DFT results

Compound; Symmetry; Case; Method; Remark; Result
Al3CoMn2; P4/mmm; -1.5% equibiaxial strain in (001); PBEsol; -; lattice strain perpendicular to the (001) planes 2.018 %
Bi2InS4; Pbam; -; PBEsol; -; "a-axis lattice constant 7.182 Å; unit-cell edge length b 11.92 Å; lattice constant c 3.850 Å; D_calc 6.658 g/cm³; mean nearest-neighbor separation 2.673 Å"
ordered Cd0.75Zn0.25S0.5Te0.5; R3m; +0.5% equibiaxial strain in (0001); HISS+SOC; -; computed minimum vertical band gap 0.992 eV
NbLu3O7; Cmcm; same cell size and shape as La3NbO7; r²SCAN; doubtful; electron effective mass m* 1.05 m_e
TaTi4Ge5; P4/mmm; -; LDA; -; mean atomic volume 15.3 Å³/atom
ZnPb5Se6; C2/m; +3% uniaxial strain parallel to [001]; r²SCAN; -; "direction-averaged hole mass m_h (harmonic mean) 0.340 m_e; total energy per atom referenced to zero strain 3.597 meV atom⁻¹; uniaxial stress (+ tensile, − compressive) 1.328 GPa"
C10H10Cl4N2Pt; C2/m; pressurized to 1.5 GPa; rVV10; -; lowest optical phonon frequency at Γ (imaginary shown as negative) 53.55 1/cm
C16H24Br4CuN2; C2; same cell size and shape as C16H24Cl4CuN2; r²SCAN; -; maximum atom-resolved spin moment 0.490 Bohr magnetons
BiPd5; Cmme; +2.25% [100] uniaxial strain, lateral dimensions fixed; HSE06; -; computed band gap 0.00 eV
SnAl2ZnN4; I-42m; -; PBEsol; -; "D_calc 5.155 g/cm³; mean nearest-neighbor separation 1.942 Å; a-axis lattice constant 4.547 Å; lattice constant c 9.163 Å; average distance from the Sn site to its 4 nearest neighbors 2.058 Å"
NbTi3Si2; Cmmm; -; r²SCAN; -; heat of formation -0.71 eV/atom
CuSe2Br6; P-1; at 1 GPa; rev-vdW-DF2; -; density of states within about 0.2 eV of the Fermi energy 0.383 states/eV per atom